- the gas-phase ligand exchange SnCl2 + SiH2Cl2 → SnHCl + SiHCl3: PW6B95-D3(BJ)//ωB97X-D3(BJ) (remark: not checked against measurements) ΔH_r(T = 298 K) 58.8 kJ mol⁻¹
- protonolysis reaction SiH2FI(g) + HF(g) → SiH2F2(g) + HI(g): PBE0-D3(BJ)//ωB97X-D3(BJ) ΔH_r(T = 298 K) -59.7 kJ mol⁻¹
- gas-phase oxidative addition of H2O to Ru(CH2CHCH2)2 to form RuH(CH2CHCH2)2(OH): ωB97M-V//ωB97X-D3(BJ) (remark: this method missed its lab check on transition metals' reaction enthalpies) ΔH_r(T = 298 K) -31.1 kJ mol⁻¹, Gibbs free energy of reaction at 100 °C and 1 bar 27.1 kJ mol⁻¹, Gibbs free energy of reaction at 200 °C and 1 bar 42.8 kJ mol⁻¹, Gibbs free energy of reaction at 300 °C and 1 bar 58.4 kJ mol⁻¹, Gibbs free energy of reaction at 400 °C and 1 bar 73.9 kJ mol⁻¹
- gas-phase ligand exchange Ru(CH3)Cp(CO)2 + GeH4 → RuHCp(CO)2 + GeH3CH3: r2SCAN-D4//ωB97X-D3(BJ) (remark: not checked against measurements) ΔH_r(T = 298 K) -53.7 kJ mol⁻¹
- Nb(CH3)3Cl2 + SiH3N(CH3)2 → Nb(N(CH3)2)(CH3)3Cl + SiH3Cl (ligand exchange, gas phase): PW6B95-D3(BJ)//ωB97X-D3(BJ) (remark: not checked against measurements) ΔH_r(T = 298 K) 21.1 kJ mol⁻¹
- the gas-phase protolysis Ti(CH3)Cl3 + HCOOH → Ti(HCOO)Cl3 + CH4: PW6B95-D3(BJ)//ωB97X-D3(BJ) (remark: the same calculation in ωB97M-V missed its lab check on transition metals' reaction enthalpies) ΔH_r(T = 298 K) -138.1 kJ mol⁻¹
- gas-phase protolysis SiH(N(CH3)2)3 + N2H4 → Si(N(CH3)2)3(NHNH2) + H2: ωB97M-V//ωB97X-D3(BJ) ΔH_r(T = 298 K) -61.6 kJ mol⁻¹, Gibbs free energy of reaction at 100 °C and 1 bar -43.2 kJ mol⁻¹, Gibbs free energy of reaction at 200 °C and 1 bar -38.7 kJ mol⁻¹, Gibbs free energy of reaction at 300 °C and 1 bar -34.6 kJ mol⁻¹, Gibbs free energy of reaction at 400 °C and 1 bar -30.9 kJ mol⁻¹
- gas-phase ligand exchange between Co(TMEDA)Cl2 and SiH(CH3)3 to give CoH(TMEDA)Cl and SiCl(CH3)3, tmeda: tetramethylethylenediamine: PW6B95-D3(BJ)//ωB97X-D3(BJ) (remark: not checked against measurements) ΔH_r(T = 298 K) 71.2 kJ mol⁻¹